[GGA-PBEsol] CoAl3 in R-3m, (11-20) surface, 8.4 Å film: surface energy = 1.6 J/m²
[GGA-PBE] rock-salt titanium carbide in #225, (001) face, 8.7 Å slab: mean distance to the nearest neighbour = 2.122 Å, distance between the film's outermost nuclei = 6.582 Å, shortest distance between two atoms = 2.085 Å
[GGA-PBE] Zr3Ge3N8 in #146, substitutional C on the N site (C_N) (next to 3 Ge), 1 in every 16 substituted: net spin moment of the cell = 1 μB, largest spin moment on one atom = 0.504 μB
[DFT-LDA] Li3Al2 in R-3m, Si substituting for Al, 1 in 14: density of states within about 0.4 eV of the Fermi level = 0.178 states/eV per atom
[vdW-DF-C09] W5Mo2 in #12, (110) face, 12.9 Å slab: density of states within about 0.2 eV of the Fermi level = 0.680 states/eV per atom
[GGA-PBEsol] In2CTe in #160, (11-20) face, 3.9 Å slab: ionization energy = 5.0 eV
[GGA-PBE] NaSbSSe in #160, (11-20) face, 8.1 Å slab: surface energy = 0.2 J/m²
[MACE-MPA-0 (machine-learned potential)] monoclinic KO3Cl, neutral K monovacancy (V_K), 40-atom supercell, elemental reference states: formation energy = 3.8 eV